Simulation summary

[rVV10] Hg2PI2 (P-1): harmonic mean of the directional hole effective masses = 0.967 m_e, isotropic shear modulus μ (Hill approximation) = 8.82 GPa, aggregate Young's modulus Y (VRH) = 22.98 GPa, Poisson's ratio (Hill) = 0.302, polycrystalline longitudinal elastic wave velocity vl = 2.132 km s⁻¹
[GGA-PBEsol] MgLuNO (P4/mmm): harmonic mean of the directional hole effective masses = 0.234 m_e, isotropic shear modulus μ (Hill approximation) = 130.3 GPa, aggregate Young's modulus Y (VRH) = 310.1 GPa, second-order elastic constant C11 = 325.1 GPa, second-order elastic constant C12 = 65.33 GPa
[GGA-PBEsol] Mg2CdHgSe4 (I-42m): harmonic mean of the directional hole effective masses = 0.261 m_e, isotropic shear modulus μ (Hill approximation) = 14.67 GPa, aggregate Young's modulus Y (VRH) = 40.02 GPa, second-order elastic constant C11 = 61.77 GPa, second-order elastic constant C12 = 44.48 GPa, second-order elastic constant C13 = 43.26 GPa
[r²SCAN+D4] BeLiAs (P6_3mc): harmonic mean of the directional hole effective masses = 0.231 m_e
[HSE] HgCd3Zn2O6 (P1): harmonic mean of the directional hole effective masses = 0.404 m_e
[r²SCAN] B7NAs6 (R3): harmonic mean of the directional hole effective masses = 0.340 m_e
[HISS] Ga2CdO4 (Imma): harmonic mean of the directional hole effective masses = 1.126 m_e, isotropic shear modulus μ (Hill approximation) = 81.50 GPa, aggregate Young's modulus Y (VRH) = 215.5 GPa, largest normal-mode wavenumber at the simulation cell's Brillouin-zone center = 731.6 cm^-1, Poisson's ratio (Hill) = 0.322, polycrystalline longitudinal elastic wave velocity vl = 6.793 km s⁻¹
[WC] PbCd3Zn2Se6 (Cm): harmonic mean of the directional hole effective masses = 1.064 m_e
[HSE] Pb7S3Se4 (R3m) (remark: doubtful): harmonic mean of the directional hole effective masses = 0.141 m_e
[r²SCAN] KGaSSe (C2/m) (remark: doubtful): harmonic mean of the directional hole effective masses = 0.486 m_e
[mTASK] Ca2AuN (R3m) (remark: doubtful): harmonic mean of the directional hole effective masses = 4.185 m_e
[r²SCAN] TlIn4IBr4 (Imm2) (remark: doubtful): harmonic mean of the directional hole effective masses = 0.326 m_e